(11-20) 180° domain wall in wurtzite Al0.083In0.917N, armchair IDB, one random alloy configuration, 240 sites by r2SCAN+rVV10 → Al mean bond length (domain interior) 1.925 angstrom, In mean bond length (domain interior) 2.156 angstrom, mean bond length of Al at the wall 1.917 angstrom, mean bond length of In at the wall 2.151 angstrom